DFT results

| Formula | Case | Method | Remark | s-electron gain inside the atomic sphere vs. the same atom with no defect |
|---|---|---|---|---|
| In-Ga-Zn oxide (amorphous, 5:1:6 metal atomic ratio) | Zn atom (with a share of the trapped electrons; neighbours O at 1.91, 2.12 and 2.13 Å; nearest metal Zn at 2.39 Å; 4.11 Å from the defect) at interstitial H (charge -1; as a hydroxyl; nearest metals Zn at 2.3 Å, Zn at 2.4 Å, Zn at 2.8 Å, Zn at 2.8 Å and In at 2.8 Å) | r²SCAN | a learned potential made the glass; it may ionize in a larger cell; metals trap two of the electrons, and in HSE06 such forms are almost never as stable as charge +1; includes a lasting rearrangement of the glass | 0.08 |
| amorphous InGaZnO4 of low density (5.24 g/cm³) | In atom (with a share of the trapped electrons; neighbours O at 2.09, 2.17, 2.23 and 2.46 Å; nearest metal In at 2.96 Å; 2.99 Å from the defect) at interstitial H (charge -1; as a hydroxyl; nearest metals Ga at 2.5 Å, In at 2.6 Å, Zn at 2.8 Å, In at 3.0 Å and In at 3.1 Å) | r²SCAN | a learned potential made the glass; metals trap two of the electrons, and in HSE06 such forms are almost never as stable as charge +1 | 0.07 |
| In-Ga-Zn oxide (amorphous, 4:1:1 metal atomic ratio) | Ga atom (with a share of the trapped electrons; neighbours O at 1.86, 1.86 and 1.92 Å; nearest metal In at 2.61 Å; 2.62 Å from the defect) at an O vacancy holding one H (charge -1; as H on metal; the missing O was bonded to 3 In and 1 Ga; nearest metals In at 2.2 Å, In at 2.2 Å, Ga at 2.6 Å, In at 2.9 Å and In at 3.0 Å) | r²SCAN | a learned potential made the glass; metals trap two of the electrons, and in HSE06 such forms are almost never as stable as charge +1; includes a lasting rearrangement of the glass | 0.14 |
| In-Ga-Zn oxide (amorphous, 1:1:2 metal atomic ratio) | Zn atom (with a share of the trapped electrons; neighbours O at 1.93, 2.05 and 2.25 Å; nearest metal Ga at 2.41 Å; 4.02 Å from the defect) at interstitial H (charge -1; as a hydroxyl; nearest metals Zn at 2.3 Å, Zn at 2.3 Å, Ga at 2.5 Å, Ga at 2.8 Å and In at 3.0 Å) | r²SCAN | a learned potential made the glass; metals trap two of the electrons, and in HSE06 such forms are almost never as stable as charge +1 | 0.11 |